Calculated properties

With rev-vdW-DF2, we obtain for the reaction Mo(CH2CHCH2)Cp(CO)2* + O* → Mo(CH2CCH2)Cp(CO)2* + OH* on Mo(111) a C-H distance in the transition state (breaking bond) of 1.60 Å, a H-O distance in the transition state (forming bond) of 1.18 Å, a magnitude of the transition state's imaginary frequency (rigid slab) of 1163 cm-1, a net Bader charge on the adsorbate in the transition state of -3.57 e and a zero-point correction to the forward barrier of -0.19 eV.
With DD-RSH-CAM, we obtain for Ta substituting for Nb (Ta_{Nb}) in B-niobium pentoxide a distance from the Ta atom to its nearest neighbour, O (charge 0) of 1.81 Å and a displacement of the Ta atom from the lattice site (charge 0) of 0.03 Å.
With HSE06 hybrid DFT, we obtain for an Al–O defect pair (Al_{Si}–O_{i}) in 4H-silicon carbide (in its lowest form at each charge) (remark: not checked against measurements) a change in formation energy at a hydrostatic volume change of -1.5% (charge -1, Fermi level at the valence band top) of 302 meV, a change in formation energy at a hydrostatic volume change of +1.5% (charge -1, Fermi level at the valence band top) of -296 meV, a change in formation energy at -2% biaxial strain in the (001) plane (charge -1, Fermi level at the valence band top) of 881 meV, a change in formation energy at +2% biaxial strain in the (001) plane (charge -1, Fermi level at the valence band top) of -1019 meV, a change in formation energy at -1% strain under uniaxial stress along [100] in the most favourable orientation (charge -1, Fermi level at the valence band top) of -22 meV and a change in formation energy at +1% strain under uniaxial stress along [100] in the most favourable orientation (charge -1, Fermi level at the valence band top) of -293 meV.
With LAK with a full core hole on r2SCAN geometries, we obtain for an O atom (neighbours Ga at 1.83 Å (which has 4 O), Ga at 1.84 Å (4 O), Zn at 1.94 Å (4 O); 2.25 Å from the defect) at an O vacancy (charge 0; the missing O was bonded to 2 Ga and 1 Zn; nearest metals Ga at 1.4 Å, Ga at 1.7 Å, Zn at 2.3 Å, Ga at 3.1 Å and Ga at 3.1 Å) in amorphous Ga-Zn mixed oxide with a molar Ga-to-Zn ratio of 2:1 (remark: such values missed their lab check; a learned potential made the glass) a shift of the onset of the O K-edge absorption (relative to the same atom without the defect) of 0.37 eV and a shift of the centroid of the O K-edge absorption (relative to the same atom without the defect) of 0.09 eV.
With DFT (PBEsol), we obtain for a single Cu adatom on monolayer h-BN under 3% of biaxial tension (remark: the same calculation in r2SCAN+rVV10 missed its lab check on metal adatoms) an adsorption energy from the free atom (negative if bound) of -0.559 eV.
Calculations on an N atom (bonded to 2 C and Hf, and to Pt of the surface; one of 3 alike) of intact adsorbed HfCp(NMe2)3 on pristine Pt(111) (coverage 0.94 per nm²) with r2SCAN+rVV10 yield a bond length N-C of 1.47 Å, a bond length N-Hf of 2.19 Å, a bond length N-Pt (to the surface) of 2.14 Å and a height above the adsorbate-free surface's top heavy atom of 2.5 Å.
Calculations on a Ga atom (bonded to 5 O; 3.85 Å from the defect) at an O vacancy (charge 0; the missing O was bonded to 3 Ga; nearest metals Ga at 1.5 Å, Ga at 1.7 Å, Ga at 2.9 Å, Ga at 3.0 Å and Zn at 3.5 Å) in amorphous Ga-Zn mixed oxide with a molar Ga-to-Zn ratio of 5:1 with r2SCAN meta-GGA (remark: such values missed their lab check; a learned potential made the glass) yield a quadrupole coupling C_Q of ⁷¹Ga of 12.6 MHz and a field-gradient asymmetry η of 0.80.
Calculations on *Al(CH3)Cl2 → *Al(CH3)Cl + *Cl on the Al/Ru-terminated RuAl(110) facet with RPBE//rev-vdW-DF2 yield an activation barrier from the adsorbed reactant of 0.24 eV and an energy of the transition state relative to the gas-phase reactant of -0.83 eV.
Calculations on the etch step CH3F(g) → CH3 (on 1 O) + F (on 1 Ti), with the surface's Ti-O parted (CH3F breaking its C-F bond) on pristine (001) facet of anatase TiO2 (1.28 nm² cell) with r2SCAN+rVV10 (remark: not checked against measurements; a higher saddle may lie on the way; the saddle covers only a later part of the step; the surface is metastable, as it has a lower form) yield an activation barrier (from the adsorbed state) of 1.24 eV and a transition-state energy (relative to the separated reactants) of 0.53 eV.
Calculations on NH3_ads + O_ads → NH2_ads + OH_ads on the ScSi(010) surface (axes c < a < b) terminated by both Sc and Si with rev-vdW-DF2 (remark: not checked against measurements) yield a reaction energy (each species adsorbed separately) of -0.60 eV.
With LAK on r2SCAN geometries, we obtain for Zn2SnO4 (P4122) with substitutional F_O on 1.56% of O sites, 7.7×10²⁰ /cm³ (periodic array of neutral dopants, site beside 3 Zn and 1 Sn, at the undoped r2SCAN lattice, site symmetry 1, no spin-orbit coupling) (remark: not checked against measurements; another form is close in energy, and other methods may prefer it) a shift of the valence band edge on doping (aligned at the host's cores) of -0.018 eV, a spectral weight kept by the valence band edge of 95 %, a share of the valence band edge on F of 0.0 %, a shift of the conduction band edge on doping (aligned at the host's cores) of -0.067 eV, a spectral weight kept by the conduction band edge of 99 % and a share of the conduction band edge on F of 0.4 %.
Calculations on Nb substituting for Al (Nb_{Al}) in magnesium aluminate spinel (Fd-3m, No. 227) with HSE06 hybrid DFT yield a distance from the Nb atom to its nearest neighbour, O (charge +2) of 1.97 Å, a displacement of the Nb atom from the lattice site (charge +2) of 0.00 Å, a distance from the Nb atom to its nearest neighbour, O (charge +1) of 2.01 Å, a displacement of the Nb atom from the lattice site (charge +1) of 0.00 Å, a distance from the Nb atom to its nearest neighbour, O (charge 0) of 2.08 Å and a displacement of the Nb atom from the lattice site (charge 0) of 0.00 Å.
Calculations on Al substituting for Si at the coincidence interface of tetragonal MoSi2(110) with Ta-terminated WC-type TaN(0001) (one solute atom per 0.71 nm², matched at 4:9 surface cells, rotated by 0.1°, TaN strained by 2.8% and 2.5%) with r2SCAN meta-GGA (remark: not checked against measurements; an idealized interface, with no sites tried inside the TaN; the host has moments that may be an artifact; the conductor would break within itself first) yield a free-surface segregation energy from a substitutional site in bulk MoSi2 (negative if bound) (solute on the MoSi2 fracture surface) of -0.28 eV.
Calculations on Ni(TMEDA)Cl2* + AlH(CH3)2* → Ni(TMEDA)Cl* + AlH(CH3)2Cl* on Al-terminated NiAl(100) (tmeda: tetramethylethylenediamine) with optB88-vdW//rev-vdW-DF2 (remark: this method puts whole depositions too far uphill; a bond is so stretched that an adsorbate may be little more than its pieces) yield a reaction energy (each species adsorbed separately) of -0.18 eV.
With HSE06 on r2SCAN geometries, we obtain for an In atom (bonded to 6 O; 3.96 Å from the defect) at an O vacancy holding one H (charge -1; as H on metal; the missing O was bonded to 2 In and 2 Zn; nearest metals Zn at 2.1 Å, Zn at 2.2 Å, In at 2.5 Å, In at 2.5 Å and In at 3.2 Å) in amorphous In-Zn mixed oxide with a molar In-to-Zn ratio of 2:1 (remark: such values missed their lab check, which had only other elements; a learned potential made the glass; the structure isn't a minimum in HSE06; it may ionize in a larger cell; metals trap two of the electrons, and in HSE06 such forms are almost never as stable as charge +1; includes a lasting rearrangement of the glass) a quadrupole coupling C_Q of ¹¹⁵In of 224 MHz.
With HSE06 ΔSCF on r2SCAN+rVV10 geometries, we obtain for an O atom (bonded to H and C, and to Al of the surface; donating an H bond to F) of intact adsorbed MeOH on AlN(0001), with three F for every four top Al atoms (coverage 1.00 per nm²) (remark: its lab check passed, but had no case like this; the slab has an unscreened polarization field; the slab's own field lowers the top's lines by roughly 0.55 eV against the substrate's; a bond of the surface opens) a core-level O 1s binding energy (from the vacuum level of the adsorbate-free surface, calibrated to one measured line) of 540.13 eV.
With one-shot HSE06 on r2SCAN+rVV10 orbitals and geometries, we obtain for a free-standing Hf0.5Zr0.5O2 slab (parent phase: polar orthorhombic Pca21, orientation: (111), cation layers: 6) (polar axis c, Hf and Zr in alternate planes, 1×2 cell, with 2 × (OH⁻ added on the positive face and H⁺ added on the negative face), doped with 2 La for Hf and 1 O vacancy per 91 Å² cell, dopants in the outermost cation layer at the polarization's positive face) (remark: not checked against measurements; includes a lasting rearrangement of the host; sensitive to the arrangement of H; the k-mesh can miss a band edge) an ionisation energy (polarization's positive face) of 7.23 eV, an ionisation energy (polarization's negative face) of 7.03 eV, an electron affinity (polarization's positive face) of 1.61 eV, an electron affinity (polarization's negative face) of 1.41 eV and a computed band gap (counting any surface states) of 5.62 eV.
With harmonic transition-state theory on RPBE//rev-vdW-DF2, we obtain for the reaction MoF6* + SiH3* → MoF5* + SiH3F* on Mo/Si-terminated tetragonal MoSi2(110) (remark: only an estimate, as no saddle converged) a log10 of the forward rate constant in s⁻¹ (200 °C, per site at unit coverages) of 5.9, a log10 of the forward rate constant in s⁻¹ (300 °C, per site at unit coverages) of 7.1, a log10 of the forward rate constant in s⁻¹ (400 °C, per site at unit coverages) of 7.9 and a log10 of the backward rate constant in s⁻¹ (300 °C, per site at unit coverages) of -6.7.
Calculations on a N–vacancy defect pair (N_{O}–v_{Ga}) in monoclinic gallium oxide (on the Ga site with 4 O neighbours at a mean 1.84 Å and the O site with 3 Ga neighbours at a mean 1.87 Å, net spin 2 μB at charge 0 and 1 μB at charge -1) with DD-r2SCAN (remark: one charge is never the lowest (negative U)) yield a mass-weighted displacement ΔQ between the charge states (0/-1) of 4.45 amu^½ Å and a largest displacement of an atom between the charge states (0/-1) of 0.40 Å.
Calculations on the oxidation of the Si-Si bond in the SiF3-Si(SiH3)2GeH3 cluster (a model for SiGe) by the HO2⁻ anion in aqueous medium (3 further explicit waters, etchant at 1 mol/L, multistep oxidation) with r2SCAN-D4/SMD//B3LYP-D4 (remark: this method missed its lab check; no saddle was found, so a constrained structure stands in for it) yield a Gibbs energy of the first transition state relative to the separated reactants (Si-O forms, 25 °C) of 24.0 kJ/mol.
Calculations on an As–As bonded As dangling bond with two further Ga back-bonds, close to the Al2O3-on-As-terminated GaAs(001) interface (1.2 Å into the GaAs from interface 1, the upper As-terminated (001) face of GaAs against Al2O3, total charge -1, reaction: As-H + H in a bond of the channel → bare As + H2) with HISS (remark: one path at one site in one model; the bonds that change differ from those named; more than one step, with one saddle converged; not checked against measurements) yield a forward barrier of 1.50 eV and a reverse barrier of 1.30 eV.
With harmonic transition-state theory on rev-vdW-DF2, we obtain for the reaction Ir(cod)(Cp)* → Ir(cyclo[CCH2CH2CHCHCH2CH2CH])(Cp)* + H* on Ir(111) precovered with 1.2 (Cp) per nm² (1.61 nm² cell, cod: 1,5-cyclooctadiene) (remark: this method missed its lab check on clean surfaces' barriers; may be too fast, as any rise to the separated fragments isn't counted) a log10 of the forward rate constant in s⁻¹ (200 °C) of 7.0, a log10 of the forward rate constant in s⁻¹ (300 °C) of 8.0 and a log10 of the forward rate constant in s⁻¹ (400 °C) of 8.8.
Calculations on the Cu(100) surface carrying 11.8 adsorbed fluorine atoms per nm², with no termination before adsorption (1.01 nm² cell) with r2SCAN+rVV10 (remark: a rebuilt layer, which a real surface needn't reach) yield a number of broken back bonds in the cell of 4.
Calculations on a 5-atom Mg cluster on bare CoSi2(111), ending in a Si-Co-Si trilayer (unreacted with the surface) with r2SCAN+rVV10 (remark: this method missed its lab check; a larger cell may hold a lower, longer shape) yield an energy of the heaped or upright form less the flat-lying form of 0.34 eV.